Simulation summary

When Sc<sub>3</sub>Co<sub>2</sub>Si<sub>3</sub> (Cmcm) is calculated with r2SCAN meta-GGA, the thermal pressure coefficient along the a axis at room temperature is 3.0 MPa/K, the b-axis thermal pressure coefficient at room temperature is 3.4 MPa/K and the thermal pressure coefficient along the c axis at room temperature is 3.2 MPa/K.
We ran r2SCAN meta-GGA on YIr3B2 (P6/mmm) and found that its thermal pressure coefficient along the a axis at room temperature is 5.8 MPa/K, its b-axis thermal pressure coefficient at room temperature is 5.8 MPa/K and its thermal pressure coefficient along the c axis at room temperature is 8.1 MPa/K.
When NiTi<sub>2</sub>O<sub>5</sub> (Cmcm) is calculated with r2SCAN+U, the thermal pressure coefficient along the a axis at room temperature is 3.4 MPa/K, the b-axis thermal pressure coefficient at room temperature is 3.8 MPa/K and the thermal pressure coefficient along the c axis at room temperature is 3.6 MPa/K.
When SrAg<sub>2</sub>Si<sub>2</sub> (I4/mmm) is calculated with r2SCAN meta-GGA, the thermal pressure coefficient along the a axis at room temperature is 4.0 MPa/K, the b-axis thermal pressure coefficient at room temperature is 4.0 MPa/K and the thermal pressure coefficient along the c axis at room temperature is 3.3 MPa/K.
When orthorhombic WTe<sub>2</sub> is calculated with r2SCAN+rVV10, the thermal pressure coefficient along the a axis at room temperature is 1.6 MPa/K, the b-axis thermal pressure coefficient at room temperature is 1.7 MPa/K and the thermal pressure coefficient along the c axis at room temperature is 0.40 MPa/K.
When SrNi<sub>2</sub>P<sub>2</sub> (I4/mmm) is calculated with r2SCAN meta-GGA, the thermal pressure coefficient along the a axis at room temperature is 4.0 MPa/K, the b-axis thermal pressure coefficient at room temperature is 4.0 MPa/K and the thermal pressure coefficient along the c axis at room temperature is 2.4 MPa/K.
We ran r2SCAN meta-GGA on Ti5Al2C3 (R-3m) and found that its thermal pressure coefficient along the a axis at room temperature is 3.2 MPa/K, its b-axis thermal pressure coefficient at room temperature is 3.2 MPa/K and its thermal pressure coefficient along the c axis at room temperature is 2.7 MPa/K.
When TaRu3 (P-6m2) is calculated with r2SCAN meta-GGA, the thermal pressure coefficient along the a axis at room temperature is 6.9 MPa/K, the b-axis thermal pressure coefficient at room temperature is 6.9 MPa/K and the thermal pressure coefficient along the c axis at room temperature is 1.9 MPa/K.
When SrCo<sub>6</sub>O<sub>11</sub> (P6<sub>3</sub>/mmc) is calculated with r2SCAN+U, the thermal pressure coefficient along the a axis at room temperature is 3.9 MPa/K, the b-axis thermal pressure coefficient at room temperature is 3.9 MPa/K and the thermal pressure coefficient along the c axis at room temperature is 4.7 MPa/K.
When BaGa<sub>4</sub>O<sub>7</sub> (P6<sub>3</sub>/m) is calculated with r2SCAN meta-GGA, the thermal pressure coefficient along the a axis at room temperature is 2.9 MPa/K, the b-axis thermal pressure coefficient at room temperature is 2.9 MPa/K and the thermal pressure coefficient along the c axis at room temperature is 2.3 MPa/K.
We ran r2SCAN meta-GGA on BaAlGe (P-6m2) and found that its thermal pressure coefficient along the a axis at room temperature is 1.8 MPa/K, its b-axis thermal pressure coefficient at room temperature is 1.8 MPa/K and its thermal pressure coefficient along the c axis at room temperature is 3.7 MPa/K.
When α-V<sub>2</sub>O<sub>5</sub> is calculated with r2SCAN+rVV10, the thermal pressure coefficient along the a axis at room temperature is 0.97 MPa/K, the b-axis thermal pressure coefficient at room temperature is 1.3 MPa/K and the thermal pressure coefficient along the c axis at room temperature is 1.7 MPa/K.
We ran r2SCAN meta-GGA on ω-Ti and found that its thermal pressure coefficient along the a axis at room temperature is 2.7 MPa/K, its b-axis thermal pressure coefficient at room temperature is 2.7 MPa/K and its thermal pressure coefficient along the c axis at room temperature is 2.8 MPa/K.
We ran r2SCAN meta-GGA on Ba<sub>3</sub>ZnSb<sub>2</sub>O<sub>9</sub> (P6<sub>3</sub>/mmc) and found that its thermal pressure coefficient along the a axis at room temperature is 4.5 MPa/K, its b-axis thermal pressure coefficient at room temperature is 4.5 MPa/K and its thermal pressure coefficient along the c axis at room temperature is 3.8 MPa/K.
We ran r2SCAN+rVV10 on cinnabar-type HgSe (P3<sub>2</sub>21) and found that its thermal pressure coefficient along the a axis at room temperature is 1.3 MPa/K, its b-axis thermal pressure coefficient at room temperature is 1.3 MPa/K and its thermal pressure coefficient along the c axis at room temperature is 1.8 MPa/K.
When delafossite CuScO2 (R-3m) is calculated with r2SCAN meta-GGA, the thermal pressure coefficient along the a axis at room temperature is 1.7 MPa/K, the b-axis thermal pressure coefficient at room temperature is 1.7 MPa/K and the thermal pressure coefficient along the c axis at room temperature is 0.95 MPa/K.